Simulation summary

formula	symmetry	system	theory	remark	result
MgCdZn4Te6	P3m1	-	r2SCAN	-	lowest optical-branch frequency at the BZ center (negative for an imaginary mode) 21.88 cm⁻¹
CsK2F3	P-3m1	-	PBEsol	-	lowest optical-branch frequency at the BZ center (negative for an imaginary mode) 58.69 cm⁻¹; ε_∞ (isotropic average) 2.195; isotropically averaged refractive index n(λ → ∞) 1.482; linear birefringence (e-ray index minus o-ray index) -0.015
MgLu₂Al₇ intermetallic	P4̄m2, #115	-	PET-OMat-S (machine-learned potential)	-	lowest optical-branch frequency at the BZ center (negative for an imaginary mode) 36.67 cm⁻¹
1T-TaSe2	P-3m1	-2% uniaxial strain along [1-100]	rev-vdW-DF2	-	lowest optical-branch frequency at the BZ center (negative for an imaginary mode) 147.5 cm⁻¹
Cl₂INa	C2/c, #15	(001) plane strained biaxially by +2%	PBE0	-	lowest optical-branch frequency at the BZ center (negative for an imaginary mode) 31.95 cm⁻¹
InAl4SbAs4	Imm2	-	MACE-MPA-0 (machine-learned potential)	-	lowest optical-branch frequency at the BZ center (negative for an imaginary mode) 52.14 cm⁻¹
NbTaMo₄ intermetallic	Cmmm, #65	-	SevenNet-l3i5 (machine-learned potential)	-	lowest optical-branch frequency at the BZ center (negative for an imaginary mode) 120.7 cm⁻¹
YTiF₆ (yttrium titanium fluoride)	Fm3̄m, #225	-	PET-OMat-S (machine-learned potential)	-	lowest optical-branch frequency at the BZ center (negative for an imaginary mode) 41.67 cm⁻¹
BaPdZn2	R-3m	-	PET-OMAD-S (machine-learned potential)	-	lowest optical-branch frequency at the BZ center (negative for an imaginary mode) 58.82 cm⁻¹
MgCd₂Sn₂Te₅ (magnesium cadmium tin telluride)	I4̄m2, #119	-	PBEsol	-	lowest optical-branch frequency at the BZ center (negative for an imaginary mode) -30.66 cm⁻¹
GdInAl₃ intermetallic	I4mm, #107	-	PBEsol	not the ground state	lowest optical-branch frequency at the BZ center (negative for an imaginary mode) 71.84 cm⁻¹
Co2FeSn	P4/mmm	-	PBEsol	-	lowest optical-branch frequency at the BZ center (negative for an imaginary mode) 113.8 cm⁻¹
BiO₆SbSr	P312, #149	-	r2SCAN	-	lowest optical-branch frequency at the BZ center (negative for an imaginary mode) 109.5 cm⁻¹; ε_∞ (isotropic average) 3.666; isotropically averaged refractive index n(λ → ∞) 1.915; linear birefringence (e-ray index minus o-ray index) -0.263
Cs₂RbMg₃H₉ (cesium rubidium magnesium hydride)	R3̄m, #166	-	r2SCAN	-	lowest optical-branch frequency at the BZ center (negative for an imaginary mode) 56.63 cm⁻¹
Al4PAs3	Amm2	-	PBEsol	-	lowest optical-branch frequency at the BZ center (negative for an imaginary mode) 70.65 cm⁻¹
Al₂BaCaIn₂Te₈	P422, #89	(001) plane strained biaxially by -2%	PBEsol	-	lowest optical-branch frequency at the BZ center (negative for an imaginary mode) 38.70 cm⁻¹